DFT results

With r2SCAN+U+rVV10, we obtain for CrI3 in C2/m (at 300 K) a cutoff frequency for 50% of the phonon heat transport in 100 nm grains of 38 cm⁻¹ and a cutoff frequency for 90% of the phonon heat transport in 100 nm grains of 88 cm⁻¹. With r2SCAN, we obtain for TiHfBa2N4 in P4mm a root-mean-square displacement of Ba along one axis at 0 K of 0.038 Å, a root-mean-square displacement of Hf along one axis at 0 K of 0.027 Å, a root-mean-square displacement of Ti along one axis at 0 K of 0.037 Å and a root-mean-square displacement of N along one axis at 0 K of 0.059 Å. Calculations on GaInAg2O4 in P-3m1 (at 300 K) with r2SCAN yield a frequency below which phonons contribute 50% of κ_L of 76 cm⁻¹ and a frequency below which phonons contribute 90% of κ_L of 195 cm⁻¹. With r2SCAN, we obtain for CdZnTeSe in R3m a n_o of 2.667 and a n (E ∥ c) of 2.671.